Computed values

initially clean Si(100)-p(2×2) (asymmetric dimers) with 6.8 Cl/nm² added, recoil ejection of Cl from the surface, outermost Cl atom with 1 Cl-Si bond to the surface, 5.109 eV recoil along the outward surface normal, 1.18 nm² cell, 0 K, single trajectory
functional: r2SCAN molecular dynamics
Cl restoring force (t = 10.13 fs): 2.74 eV/Å
Cl restoring force (t = 22.52 fs): 2.40 eV/Å
Cl restoring force (t = 38.03 fs): 1.89 eV/Å
Cl restoring force (t = 58.63 fs): 1.01 eV/Å
Cl restoring force (t = 82.47 fs): 0.36 eV/Å